Computed values

## RuO2 (space group C2/m)
r2SCAN meta-GGA results
shortest distance from O to its first shell of neighbours: 1.911 Å
longest distance from O to its first shell of neighbours: 1.998 Å

## C2H5N3O3 (space group Cc)
r2SCAN+D3(BJ) results
shortest distance from O to its first shell of neighbours: 1.019 Å
longest distance from O to its first shell of neighbours: 1.240 Å